Computed values

Q: What does DFT (r2SCAN) give for quadruple perovskite SmCu3Mn4O12 in Im-3, no. 204?
A: The Curie point with 4f moments omitted is 300 K, the molecular-field ordering temperature without the contribution of the 4f moments is 341 K, the θCW without 4f moments is 341 K, the total magnon bandwidth W_mag is 88 meV, the stiffness constant D in the magnon dispersion E = Dq² is 335 meV Å² and the exchange stiffness is 7.0 pJ/m.